compound  space group  theory  remark  result
tetragonal NbCu  P4/mmm  PET-MAD-S 1.6 (machine-learned potential)  -  modulus of rigidity (Hill average) 50.30 GPa; Young's modulus (Voigt–Reuss–Hill average) 136.5 GPa; ν (Hill average) 0.357; v_L (polycrystal) 5.053 km s⁻¹; polycrystalline transverse sound velocity 2.385 km s⁻¹; Debye temperature Θ_D from the average sound velocity 326.3 K
trigonal VTiSi₂C₄  P3m1  DFT (PBEsol)  -  modulus of rigidity (Hill average) 71.09 GPa; Young's modulus (Voigt–Reuss–Hill average) 191.1 GPa; single-crystal elastic constant C11 370.0 GPa; single-crystal elastic constant C12 128.7 GPa; single-crystal elastic constant C13 117.1 GPa; single-crystal elastic constant C33 368.3 GPa
trigonal Mg₂CdZn₃Te₆  P3m1  MACE-MPA-0+D3(BJ) (machine-learned potential)  -  modulus of rigidity (Hill average) 15.18 GPa; Young's modulus (Voigt–Reuss–Hill average) 41.02 GPa; single-crystal elastic constant C11 67.88 GPa; single-crystal elastic constant C12 38.74 GPa; single-crystal elastic constant C13 29.23 GPa; single-crystal elastic constant C33 83.18 GPa
WRuIr2  P4/mmm  PET-OMat-S (machine-learned potential)  -  modulus of rigidity (Hill average) 200.2 GPa; Young's modulus (Voigt–Reuss–Hill average) 498.5 GPa; single-crystal elastic constant C11 512.0 GPa; single-crystal elastic constant C12 242.1 GPa; single-crystal elastic constant C13 225.2 GPa; single-crystal elastic constant C33 523.7 GPa
HfPt2  Cmcm  SevenNet-0 (machine-learned potential)  -  modulus of rigidity (Hill average) 27.34 GPa; Young's modulus (Voigt–Reuss–Hill average) 78.19 GPa; ν (Hill average) 0.430; v_L (polycrystal) 3.491 km s⁻¹; polycrystalline transverse sound velocity 1.223 km s⁻¹; Debye temperature Θ_D from the average sound velocity 160.3 K
Ca2HfZrO6  C2/m  MACE-MPA-0 (machine-learned potential)  -  modulus of rigidity (Hill average) 61.63 GPa; Young's modulus (Voigt–Reuss–Hill average) 160.2 GPa; highest phonon frequency at q = 0 for the cell used in the calculation 714.4 cm-1; mixing energy relative to CaZrO₃ and CaHfO₃ in the Cmcm structure 1.136 meV/atom; ν (Hill average) 0.300; v_L (polycrystal) 6.131 km s⁻¹
cubic NiAg₇  Fm3̄m  PET-OMat-S (machine-learned potential)  -  modulus of rigidity (Hill average) 25.42 GPa; Young's modulus (Voigt–Reuss–Hill average) 70.25 GPa; single-crystal elastic constant C11 114.9 GPa; single-crystal elastic constant C12 91.54 GPa; single-crystal elastic constant C44 42.48 GPa; ν (Hill average) 0.382
Ba2ZrSnO6  Fm-3m  PET-OMAD-S (machine-learned potential)  -  modulus of rigidity (Hill average) 89.78 GPa; Young's modulus (Voigt–Reuss–Hill average) 224.9 GPa; single-crystal elastic constant C11 282.3 GPa; single-crystal elastic constant C12 86.22 GPa; single-crystal elastic constant C44 84.66 GPa; ν (Hill average) 0.253
orthorhombic Sc₂CoPt₃Ag₂  Fmmm  PET-OMat-S (machine-learned potential)  -  modulus of rigidity (Hill average) 64.83 GPa; Young's modulus (Voigt–Reuss–Hill average) 169.4 GPa; highest phonon frequency at q = 0 for the cell used in the calculation 233.5 cm-1; ν (Hill average) 0.307; v_L (polycrystal) 4.363 km s⁻¹; polycrystalline transverse sound velocity 2.304 km s⁻¹
rhombohedral V₆C₃N  R3  MACE-MPA-0 (machine-learned potential)  -  modulus of rigidity (Hill average) 117.5 GPa; Young's modulus (Voigt–Reuss–Hill average) 310.9 GPa; single-crystal elastic constant C11 445.5 GPa; single-crystal elastic constant C12 213.5 GPa; single-crystal elastic constant C13 227.2 GPa; single-crystal elastic constant C33 400.2 GPa
Ag5InO4  P2/m  SevenNet-l3i5 (machine-learned potential)  doubtful: it relaxed to a cell whose proportions differ from the given one's by over 8%  modulus of rigidity (Hill average) 21.35 GPa; Young's modulus (Voigt–Reuss–Hill average) 59.57 GPa; ν (Hill average) 0.395; v_L (polycrystal) 3.899 km s⁻¹; polycrystalline transverse sound velocity 1.624 km s⁻¹; Debye temperature Θ_D from the average sound velocity 223.1 K
hexagonal ScPt₂In  P6₃/mmc  PET-OMat-S (machine-learned potential)  -  modulus of rigidity (Hill average) 30.45 GPa; Young's modulus (Voigt–Reuss–Hill average) 84.91 GPa; single-crystal elastic constant C11 198.6 GPa; single-crystal elastic constant C12 119.1 GPa; single-crystal elastic constant C13 100.2 GPa; single-crystal elastic constant C33 176.7 GPa
trigonal RbKZrF₆  P312  PET-MAD-S 1.6 (machine-learned potential)  -  modulus of rigidity (Hill average) 8.79 GPa; Young's modulus (Voigt–Reuss–Hill average) 22.69 GPa; single-crystal elastic constant C11 47.20 GPa; single-crystal elastic constant C12 26.52 GPa; single-crystal elastic constant C13 12.08 GPa; single-crystal elastic constant C33 13.06 GPa
orthorhombic TiV₂Ru  Immm  PET-MAD-S 1.6 (machine-learned potential)  -  modulus of rigidity (Hill average) 82.73 GPa; Young's modulus (Voigt–Reuss–Hill average) 214.4 GPa; ν (Hill average) 0.296; v_L (polycrystal) 6.212 km s⁻¹; polycrystalline transverse sound velocity 3.344 km s⁻¹; Debye temperature Θ_D from the average sound velocity 460.4 K
YTaAl4  F-43m  PET-MAD-S 1.6 (machine-learned potential)  -  modulus of rigidity (Hill average) 77.72 GPa; Young's modulus (Voigt–Reuss–Hill average) 188.1 GPa; single-crystal elastic constant C11 217.8 GPa; single-crystal elastic constant C12 53.25 GPa; single-crystal elastic constant C44 74.84 GPa; ν (Hill average) 0.210
hexagonal Ta₄AuC₂P  P6̄m2  PET-OMat-S (machine-learned potential)  -  modulus of rigidity (Hill average) 102.3 GPa; Young's modulus (Voigt–Reuss–Hill average) 264.4 GPa; single-crystal elastic constant C11 338.0 GPa; single-crystal elastic constant C12 126.0 GPa; single-crystal elastic constant C13 163.1 GPa; single-crystal elastic constant C33 333.3 GPa
Al4BAs3Bi2  R3m  PET-OMat-S (machine-learned potential)  -  modulus of rigidity (Hill average) 23.23 GPa; Young's modulus (Voigt–Reuss–Hill average) 60.90 GPa; single-crystal elastic constant C11 75.42 GPa; single-crystal elastic constant C12 35.70 GPa; single-crystal elastic constant C13 39.11 GPa; single-crystal elastic constant C33 113.3 GPa
Hg3CdSeTe3  Pmm2  DFT (PBEsol)  -  modulus of rigidity (Hill average) 13.71 GPa; Young's modulus (Voigt–Reuss–Hill average) 37.22 GPa; ν (Hill average) 0.358; v_L (polycrystal) 2.890 km s⁻¹; polycrystalline transverse sound velocity 1.360 km s⁻¹; Debye temperature Θ_D from the average sound velocity 142.2 K
monoclinic Ga₂AlP₂Sb  Cm  PET-OMAD-S (machine-learned potential)  -  modulus of rigidity (Hill average) 38.61 GPa; Young's modulus (Voigt–Reuss–Hill average) 97.45 GPa; ν (Hill average) 0.262; empirically predicted hardness H_V 5.830 GPa; v_L (polycrystal) 5.289 km s⁻¹; polycrystalline transverse sound velocity 3.003 km s⁻¹
tetragonal CuAuAgIn  I4̄m2  MACE-MPA-0 (machine-learned potential)  -  modulus of rigidity (Hill average) 19.23 GPa; Young's modulus (Voigt–Reuss–Hill average) 53.93 GPa; single-crystal elastic constant C11 104.8 GPa; single-crystal elastic constant C12 84.43 GPa; single-crystal elastic constant C13 83.80 GPa; single-crystal elastic constant C33 114.2 GPa
orthorhombic La₂CdCu  Amm2  PET-OMat-S (machine-learned potential)  -  modulus of rigidity (Hill average) 12.87 GPa; Young's modulus (Voigt–Reuss–Hill average) 35.02 GPa; ν (Hill average) 0.361; v_L (polycrystal) 2.963 km s⁻¹; polycrystalline transverse sound velocity 1.382 km s⁻¹; Debye temperature Θ_D from the average sound velocity 152.6 K
orthorhombic CoAuIn  Imma  PET-OMat-S (machine-learned potential)  -  modulus of rigidity (Hill average) 43.03 GPa; Young's modulus (Voigt–Reuss–Hill average) 112.1 GPa; ν (Hill average) 0.302; v_L (polycrystal) 3.732 km s⁻¹; polycrystalline transverse sound velocity 1.987 km s⁻¹; Debye temperature Θ_D from the average sound velocity 248.5 K
cubic CaPdCu₄  F4̄3m  PET-OMAD-S (machine-learned potential)  -  modulus of rigidity (Hill average) 44.63 GPa; Young's modulus (Voigt–Reuss–Hill average) 118.0 GPa; single-crystal elastic constant C11 161.0 GPa; single-crystal elastic constant C12 85.09 GPa; single-crystal elastic constant C44 49.74 GPa; ν (Hill average) 0.322
Ge3N2O3  Cmcm  MACE-MPA-0 (machine-learned potential)  -  modulus of rigidity (Hill average) 75.60 GPa; Young's modulus (Voigt–Reuss–Hill average) 192.6 GPa; ν (Hill average) 0.274; v_L (polycrystal) 6.663 km s⁻¹; polycrystalline transverse sound velocity 3.719 km s⁻¹; Debye temperature Θ_D from the average sound velocity 551.6 K
Ba4H4AtCl3  I4mm  PET-MAD-S 1.6 (machine-learned potential)  -  modulus of rigidity (Hill average) 10.13 GPa; Young's modulus (Voigt–Reuss–Hill average) 25.20 GPa; highest phonon frequency at q = 0 for the cell used in the calculation 967.5 cm-1; mixing energy relative to BaHAt and BaHCl in the P4/nmm structure 45.87 meV/atom; ν (Hill average) 0.244; v_L (polycrystal) 2.554 km s⁻¹
monoclinic Ca₃MgPSbI₂  Pm  DFT (PBEsol)  -  modulus of rigidity (Hill average) 17.98 GPa; Young's modulus (Voigt–Reuss–Hill average) 44.95 GPa; ν (Hill average) 0.250; v_L (polycrystal) 3.780 km s⁻¹; polycrystalline transverse sound velocity 2.183 km s⁻¹
Sr2AuCuAs2  P-6m2  PET-MAD-S 1.6 (machine-learned potential)  -  modulus of rigidity (Hill average) 38.82 GPa; Young's modulus (Voigt–Reuss–Hill average) 95.39 GPa; single-crystal elastic constant C11 132.9 GPa; single-crystal elastic constant C12 41.10 GPa; single-crystal elastic constant C13 28.79 GPa; single-crystal elastic constant C33 81.86 GPa
cubic YSc₃P₄  Pm3̄m  DFT (PBEsol)  -  modulus of rigidity (Hill average) 64.83 GPa; Young's modulus (Voigt–Reuss–Hill average) 159.7 GPa; highest phonon frequency at q = 0 for the cell used in the calculation 358.1 cm-1; mixing energy relative to ScP and YP in the Fm3̄m structure 41.52 meV/atom; ν (Hill average) 0.232; v_L (polycrystal) 7.017 km s⁻¹
W6Pb2GeP3  Cmm2  PET-OMAD-S (machine-learned potential)  -  modulus of rigidity (Hill average) 86.39 GPa; Young's modulus (Voigt–Reuss–Hill average) 213.1 GPa; highest phonon frequency at q = 0 for the cell used in the calculation 367.7 cm-1; mixing energy relative to W₂GeP and W₂PbP in the P4mm structure 58.27 meV/atom; ν (Hill average) 0.233; v_L (polycrystal) 4.221 km s⁻¹
trigonal BaAu₂Te₂  P3̄m1  rev-vdW-DF2  -  modulus of rigidity (Hill average) 14.51 GPa; Young's modulus (Voigt–Reuss–Hill average) 38.90 GPa; single-crystal elastic constant C11 103.3 GPa; single-crystal elastic constant C12 53.37 GPa; single-crystal elastic constant C13 21.78 GPa; single-crystal elastic constant C33 35.71 GPa
tetragonal Ba₂SrCaAg  P4/mmm  PET-OMat-S (machine-learned potential)  -  modulus of rigidity (Hill average) 7.26 GPa; Young's modulus (Voigt–Reuss–Hill average) 18.57 GPa; single-crystal elastic constant C11 29.26 GPa; single-crystal elastic constant C12 2.64 GPa; single-crystal elastic constant C13 8.87 GPa; single-crystal elastic constant C33 26.52 GPa
monoclinic ordered FrRb₁.₅K₀.₅H₃  Cm  DFT (PBEsol)  -  modulus of rigidity (Hill average) 8.61 GPa; Young's modulus (Voigt–Reuss–Hill average) 20.73 GPa; highest phonon frequency at q = 0 for the cell used in the calculation 729.7 cm-1; mixing energy relative to FrK₂H₃ and FrRb₂H₃ in the P3̄m1 structure 1.451 meV/atom; ν (Hill average) 0.204; v_L (polycrystal) 2.472 km s⁻¹